DFT results

Calculations on the Sn$_{Ga}$ defect (next to 1 N) in Ga$_{7}$AlN$_{5}$As$_{3}$ [P3m1, trigonal] (substitution level 1/14) with SOGGA (remark: doubtful: it includes the strain energy of another functional's geometry) yield a substitution energy E$_{sub}$ of 1.9 eV.
Calculations on Sc_{Ba} in hexagonal barium nickelate (BaNiO3) [P6_3mc] (1 out of 6) with r²SCAN yield a total magnetic moment per cell of 1 Bohr magnetons and a maximum site-projected spin moment of 0.327 Bohr magnetons.
Calculations on Au [C2/m] with HSE06 (remark: doubtful) yield a DOS near E$_{F}$ (about ±0.4 eV) of 0.202 states/eV per atom.
Calculations on the neutral V$_{Sb}$ defect (site 1 of 3) in In$_{4}$AsSb$_{3}$ [P3m1, trigonal] (supercell of 32 atoms) with HSE12s yield a DOS near E$_{F}$ (about ±0.4 eV) of 0.088 states/eV per atom.
Calculations on scandium zirconium nitride (ScZr$_{4}$N) [P-1, triclinic] with optPBE-vdW yield a DOS near E$_{F}$ (about ±0.4 eV) of 1.000 states/eV per atom.
With GGA-PBEsol, we obtain for hafnium vanadium antimonide (Hf$_{6}$VSb$_{2}$) [P-62m, hexagonal] a Debye temperature from elastic constants of 234.4 K.
Calculations on the S$_{Te}$ defect (site 1 of 2) in scandium bismuth telluride (Sc$_{5}$BiTe$_{4}$) [C2/m, monoclinic] (substitution level 1/12) with LDA (remark: doubtful: it includes the strain energy of another functional's geometry) yield a substitution energy E$_{sub}$ of -2.2 eV.
Calculations on the (111) surface plane of sodium palladium hydride (Na$_{2}$PdH$_{6}$) [Fm-3m, cubic] (12.5 Å slab) with HSE06 yield a calculated bandgap of 4.2 eV.
Calculations on calcium tin sulfide (CaSn$_{2}$S$_{3}$) [I4/mmm, tetragonal] with GGA-PBEsol yield a formation enthalpy of -1.0 eV per atom.
With r2SCAN+SOC, we obtain for the (110) surface plane of Cu$_{2}$CdSiS$_{2}$Se$_{2}$ [Fmm2, orthorhombic] (11.1 Å slab) (remark: doubtful: it includes the strain energy of another functional's geometry) a specific surface energy of 0.6 J/m^2.
With GGA-PBEsol, we obtain for the neutral H$_{i}$ defect in Ta$_{3}$TiC$_{3}$Si [Cm, monoclinic] (24-atom supercell, referenced to the pure elements) an energy of formation of 0.0 eV.
With r²SCAN, we obtain for the (110) surface plane of W$_{2}$PtPd$_{3}$ intermetallic [Pmm2, orthorhombic] (9.0 Å slab) a vacuum work function of 5.1 eV.